Computed values

At the r2SCAN level, intermetallic LaNi2Ga3 (P6/mmm) shows an electric field gradient (EFG) V_zz at lanthanum nuclei of 10.6 ×10²¹ V/m², an EFG asymmetry (La) of 0.00, a magnitude of C_Q(La) of 53.0 MHz, a highest NQR transition frequency for La of 11.4 MHz, an electric field gradient (EFG) V_zz at nickel nuclei of 0.70 ×10²¹ V/m² and an EFG asymmetry (Ni) of 0.00. According to r2SCAN, the barium lead fluoride BaPbF6 (R-3m) has an electric field gradient (EFG) V_zz at fluorine nuclei of 12.9 ×10²¹ V/m² and an EFG asymmetry (F) of 0.29.